Calculated properties

| Formula | Space group | System | Method | Remark | Result |
|---|---|---|---|---|---|
| NaVS2 | C2/m | +1.5% biaxial strain in the (001) plane | PBEsol | - | N(E) within ~0.4 eV of EF 0.693 states/eV per atom; highest spin magnetic moment among all atomic sites 1.565 μ_B; strain energy per atom 2.626 meV per atom; mean in-plane normal stress in the tension-positive convention 1.584 GPa |
| TaNb₅N₆ | P-6m2, #187 | - | r2SCAN | - | N(E) within ~0.4 eV of EF 0.181 states/eV per atom |
| Cu₄GaVO₈ | I-4m2, #119 | - | AM05 | - | N(E) within ~0.4 eV of EF 0.420 states/eV per atom; spin polarization near EF -14.50 %; highest spin magnetic moment among all atomic sites 0.378 μ_B |
| TiZn₂ | P6₃/mmc, #194 | fixed MgZn₂ cell | TPSS | doubtful | N(E) within ~0.4 eV of EF 1.159 states/eV per atom |
| In₂NSb | P3m1, #156 | - | r2SCAN | doubtful | N(E) within ~0.4 eV of EF 0.265 states/eV per atom |
| TiTaNbCo9 | P4mm | -1.6% biaxial strain in the (100) plane | PBE | - | N(E) within ~0.4 eV of EF 1.170 states/eV per atom; strain energy per atom 7.442 meV per atom; mean in-plane normal stress in the tension-positive convention -6.131 GPa |
| TaWPt₂Te₈ | P2/m, #10 | - | AM05 | - | N(E) within ~0.4 eV of EF 0.581 states/eV per atom |
| WFe | Cmmm, #65 | - | PBEsol | - | N(E) within ~0.4 eV of EF 0.814 states/eV per atom; highest spin magnetic moment among all atomic sites 1.900 μ_B |
| Ca₂Cu | Pnma, #62 | - | PBE+D3(BJ) | - | N(E) within ~0.4 eV of EF 0.771 states/eV per atom |
| Ni₇Al₂Pb₂ | P-6m2, #187 | fixed Ni₇Al₂Ge₂ cell | LDA | - | N(E) within ~0.4 eV of EF 0.494 states/eV per atom |
| InGaBSb₃ | Cm, #8 | ε_[010] = +2%, uniaxial | MS2 | - | N(E) within ~0.4 eV of EF 0.092 states/eV per atom |
| HfZrGe₂Se₈ | Pmm2, #25 | at 7.5 GPa | PBEsol | - | N(E) within ~0.4 eV of EF 0.388 states/eV per atom |
| Pb₃CGe₂ | Cm, #8 | - | PBE | - | N(E) within ~0.4 eV of EF 0.278 states/eV per atom |
| La₅Si₃ | I4/mcm, #140 | - | PBE | - | N(E) within ~0.4 eV of EF 1.017 states/eV per atom |
| TaHf5CN5 | P3m1 | - | LDA | - | N(E) within ~0.4 eV of EF 0.271 states/eV per atom |
| Ti₃C₂Cr | P6₃/mmc, #194 | - | PBE | - | N(E) within ~0.4 eV of EF 0.554 states/eV per atom; spin polarization near EF 5.44 %; highest spin magnetic moment among all atomic sites 2.079 μ_B |
| TaW₂ReS₈ | P-6m2, #187 | - | PBEsol | - | N(E) within ~0.4 eV of EF 0.374 states/eV per atom; spin polarization near EF 9.47 %; highest spin magnetic moment among all atomic sites 0.343 μ_B |
| MgCo₆P₄ | P-6m2, #187 | - | LDA | - | N(E) within ~0.4 eV of EF 0.588 states/eV per atom |
| HfTiV₂O₈ | P2, #3 | - | r2SCAN | - | N(E) within ~0.4 eV of EF 0.258 states/eV per atom; spin polarization near EF 99.94 %; highest spin magnetic moment among all atomic sites 1.092 μ_B |
| divanadium hydride (V₂H) | I4₁/amd, #141 | (001) plane strained biaxially by -1% | PBE | - | N(E) within ~0.4 eV of EF 0.694 states/eV per atom |
| chromium nitride (CrN) | I4/mmm, #139 | ε_[001] = +1%, uniaxial | r²SCAN+rVV10 | doubtful | N(E) within ~0.4 eV of EF 0.138 states/eV per atom |
| Zr₄Co₇Ge₆ | Im-3m, #229 | (001) plane strained biaxially by -0.8% | LDA | - | N(E) within ~0.4 eV of EF 0.505 states/eV per atom |
| Co₃Pd | Imm2, #44 | without spin polarization | PBE | doubtful | N(E) within ~0.4 eV of EF 2.661 states/eV per atom; total energy with respect to the ferromagnetically initialised solution 364.7 meV per Co atom |
| Mo4Cr4CN7 | P3m1 | +2.4% biaxial strain in the (0001) plane, other dimensions held | PBE | doubtful | N(E) within ~0.4 eV of EF 0.636 states/eV per atom; strain energy per atom 23.89 meV per atom; mean in-plane normal stress in the tension-positive convention 16.44 GPa |
| MgSb₂ | Amm2, #38 | - | LDA | - | N(E) within ~0.4 eV of EF 0.448 states/eV per atom; total-energy difference E − E_P21/m 42.26 meV per atom |
| CoNiSi₄ | C2/m, #12 | ε_[001] = +1.5%, uniaxial | revPBE | - | N(E) within ~0.4 eV of EF 0.199 states/eV per atom |
| ZrPdNi₂Si₄ | Pm, #6 | biaxially strained by +4.5% in the (001) plane, cell otherwise fixed | PBE | - | N(E) within ~0.4 eV of EF 0.464 states/eV per atom |
| TiCrAlC | P6₃mc, #186 | - | PBEsol | - | N(E) within ~0.4 eV of EF 0.543 states/eV per atom |
| TaWS₂Se₂ | P3m1, #156 | ε_[1-100] = +2.4%, uniaxial | PBE+D3(BJ) | doubtful: the average over energy may be far from the value at the Fermi level itself, and can even change the other way | N(E) within ~0.4 eV of EF 0.349 states/eV per atom |
| CuRuPCl | Pmm2, #25 | - | PBE | - | N(E) within ~0.4 eV of EF 0.697 states/eV per atom |
| Ag8Cu7Al | P3m1 | - | PBE | doubtful | N(E) within ~0.4 eV of EF 0.291 states/eV per atom |
| B₁₃Ge₂ | R-3m, #166 | - | AM05 | - | N(E) within ~0.4 eV of EF 0.135 states/eV per atom |